Benchmark for LaCl (R-3m)

Lattice constant a
- calculated, r²SCAN+D3(BJ): 4.039 Å
- measured: 4.103 Å (ZrBr type, single crystal, X-ray diffraction)